First-principles data

crystal	space group	case	theory	remark	energy quantum of the softest of the three localised chlorine vibrations with the host held fixed [meV]	Cl vibrational energy ħω (middle of three modes, frozen host lattice) [meV]	energy of the highest of the three local vibrational modes of Cl in a frozen host lattice [meV]
Nb4N3	I4/mmm	Cl trapped at a vacancy of Nb, the lowest of the inequivalent Nb sites, Cl next to 5 Nb and 8 N	DFT (r2SCAN)	-	21	40	40
vanadium metal	Im-3m	vacancy-trapped chlorine, chlorine with 10 V in its first coordination shell	DFT (r2SCAN)	run without spin, though r2SCAN would give the crystal moments	18	18	31
Nb2N	P-31m	interstitial Cl, most stable site, Cl takes a site of N and pushes that atom out, Cl next to 6 Nb and 1 N, host N displaced off the lattice sites	DFT (r2SCAN)	-	43	43	45